Calculated properties

niobium(II) sulfide (P3m1), Ni replacing Nb (Ni_Nb), 1 in every 18 substituted
functional: PET-OMat-S (machine-learned potential)
substitution energy: 0.87 eV

Si2N2O (Cmc21), Cd substituting for Si, 1 in 16
functional: r²SCAN+rVV10
substitution energy: 9.14 eV

Mg5Pt6Al (Immm), Au substituting for Pt (13-fold site), 1 in 12
functional: rMS-RPBEl
remark: doubtful: it includes the strain energy of another functional's geometry
substitution energy: 0.68 eV

ordered GeS1.5Se0.5 (Cm), Te replacing Se (Te_Se), 1 in every 6 substituted
functional: rVV10
substitution energy: 0.44 eV

WPdP2 (P6_3/mmc), Bi replacing P (Bi_P), 1 in every 16 substituted
functional: GGA-PBEsol
substitution energy: 2.50 eV

alpha-lithia, Sc replacing Li (Sc_Li), 1 in every 32 substituted
functional: DFT-LDA
substitution energy: 3.82 eV

B3 zinc(II) oxide, Ge replacing Zn (Ge_Zn), 1 in every 16 substituted
functional: GGA-PBEsol
substitution energy: 1.26 eV

chalcopyrite cadmium tin diphosphide, As replacing Sn (As_Sn), 1 in every 8 substituted
functional: HSE
remark: doubtful: it includes the strain energy of another functional's geometry
substitution energy: 1.64 eV

FeNaS2O8 (C2/m), Ru replacing Fe (Ru_Fe), 1 in every 4 substituted
functional: GGA-PBEsol
remark: not the ground state
substitution energy: 1.47 eV

Co7Si (Fm-3m), Sb substituting for Si, 1 in 4
functional: optB88-vdW
remark: doubtful: it includes the strain energy of another functional's geometry
substitution energy: 1.54 eV

IrBaGe3 (I4mm), Pb replacing Ge (Pb_Ge) (4-fold site), 1 in every 15 substituted
functional: SG4
substitution energy: 0.95 eV

Al5NAs3Sb (Cm), Te replacing As (Te_As) (site 1 of 3), 1 in every 18 substituted
functional: r²SCAN
substitution energy: 0.73 eV

Cu2ZnSnSe4 (I-42m), Pd substituting for Cu, 1 in 8
functional: MACE-MPA-0+D3(BJ) (machine-learned potential)
substitution energy: 0.48 eV

Sr2Pd3 (C2/c), Ta substituting for Sr, 1 in 12
functional: GGA-PBEsol
substitution energy: 2.80 eV

In6YLa (P4/mmm), Al replacing In (Al_In) (next to 8 In, 2 La and 2 Y), 1 in every 24 substituted
functional: HSE
substitution energy: 0.36 eV

CdMg2S2Se (Cmc2_1), Sb replacing Mg (Sb_Mg), 1 in every 12 substituted
functional: SevenNet-l3i5 (machine-learned potential)
substitution energy: 3.30 eV

ordered Cd0.6Zn0.4S0.6Te0.4 (Cm), Ga replacing Cd (Ga_Cd) (site 3 of 3), 1 in every 9 substituted
functional: r²SCAN
substitution energy: 1.22 eV

VIr4Ga3 (C2/m), Hg substituting for Ga (next to 8 Ir and 4 V), 1 in 12
functional: OFR2
remark: doubtful: it includes the strain energy of another functional's geometry
substitution energy: 2.25 eV

ordered In0.125Ga0.875N (Pm), Mg replacing Ga (Mg_Ga) (site 2 of 7), 1 in every 14 substituted
functional: r²SCAN
substitution energy: 1.10 eV

ScPd5Te (P4/mmm), Br substituting for Te, 1 in 4
functional: r²SCAN
substitution energy: 1.19 eV

PdTiZr (I4mm), Sc replacing Ti (Sc_Ti), 1 in every 9 substituted
functional: PET-OMat-S (machine-learned potential)
substitution energy: -0.04 eV

ZnCu4La2Si3 (C222), Pb replacing Si (Pb_Si) (4-fold site), 1 in every 9 substituted
functional: GGA-PBEsol
substitution energy: 0.87 eV

Pd3Cu3In2 (Pmmm), Cd substituting for Pd (site 2 of 3), 1 in 12
functional: HSE
substitution energy: 1.75 eV

SnCdCu2S2Se2 (C2), Ga replacing Sn (Ga_Sn), 1 in every 4 substituted
functional: GGA-PBEsol
substitution energy: -0.55 eV

ordered Sn0.25Si0.25Ge0.5 (P-4m2), B replacing Si (B_Si) (site 2 of 2), 1 in every 6 substituted
functional: PET-OMAD-S (machine-learned potential)
substitution energy: 0.98 eV

Ti3WZn2 (P4/mmm), Au substituting for Zn, 1 in 8
functional: r²SCAN+rVV10
substitution energy: -0.44 eV

AlGa4Ir (I4/mcm), Si replacing Ga (Si_Ga), 1 in every 16 substituted
functional: GGA-PBEsol
substitution energy: -0.11 eV

CsCl-type ruthenium monoaluminide, Y replacing Ru (Y_Ru), 1 in every 16 substituted
functional: r²SCAN
substitution energy: 1.64 eV

GaCu2Ti (Fm-3m), Pt replacing Cu (Pt_Cu), 1 in every 16 substituted
functional: r²SCAN+D3(BJ)
substitution energy: -1.34 eV

barium digermanide (Pnma), Si replacing Ge (Si_Ge) (site 1 of 3), 1 in every 32 substituted
functional: SevenNet-l3i5 (machine-learned potential)
substitution energy: 0.34 eV

Mo3B2 (P4/mbm), Li replacing Mo (Li_Mo) (12-fold site), 1 in every 18 substituted
functional: r²SCAN
remark: doubtful
substitution energy: -0.20 eV

NiBiF6 (R-3), Zn replacing Ni (Zn_Ni), 1 in every 4 substituted
functional: MS0
remark: doubtful: it includes the strain energy of another functional's geometry
substitution energy: -0.08 eV